Al2 In1 N5 Sc2 [Imm2], ordering with Imm2 symmetry, 37% of pairs unlike by r²SCAN -> volume 10.5 Å³/atom